{"formula": "VNi6Ir2", "sg": "C2/m", "xc": "DFT-r2SCAN", "net magnetic moment μ [μB per atom]": 0.41}
{"formula": "(H3O)BF4", "sg": "P-1, no. 2", "xc": "r2SCAN+rVV10 shifted to the HSE06 gap", "photon energy at which the direct absorption coefficient reaches 1 μm⁻¹ [eV]": 10.91, "computed absorption threshold measured from the band-gap energy [eV]": 0.51, "photon energy at which the direct absorption coefficient reaches 10 μm⁻¹ [eV]": 11.41, "α at 589 nm (direct transitions only) [per μm]": 0.00, "ideal PCE at 0.5 μm absorber thickness (direct transitions only) [%]": 0.0}
{"formula": "Hf2Pt9Zn", "sg": "P4/mmm", "xc": "DFT-r2SCAN", "Hf 5d projected DOS at the Fermi level (states/eV per Hf atom)": 0.12, "Pt 5d projected DOS at the Fermi level (states/eV per Pt atom)": 0.63, "Zn 3d projected DOS at the Fermi level (states/eV per Zn atom)": 0.005}
{"formula": "ordered Rb1.5K0.5CdH4", "sg": "P-3m1, no. 164", "xc": "DFT-r2SCAN", "computed smallest direct gap [eV]": 4.50}
{"formula": "ordered Pd3Ga0.5Al0.5", "sg": "Cmmm, no. 65", "xc": "DFT-r2SCAN", "450 nm reflectance [%]": 54, "550 nm reflectance [%]": 58, "633 nm reflectance [%]": 60, "650 nm reflectance [%]": 61}
{"formula": "Cs2KEuF6", "sg": "Fm-3m, no. 225", "xc": "DFT-r2SCAN", "atomic volume [A^3/atom]": 21.6}
{"formula": "MnPd4Pt", "sg": "Cmmm", "xc": "DFT-r2SCAN", "volume dependence of the magnetic moment, ∂ln m/∂ln V": 0.49, "inverse volume compressibility [GPa]": 182}
{"formula": "Pt3Cu4", "sg": "R3, no. 146", "xc": "DFT-r2SCAN", "Pt 5d projected DOS at the Fermi level (states/eV per Pt atom)": 0.77, "Cu 3d projected DOS at the Fermi level (states/eV per Cu atom)": 0.18}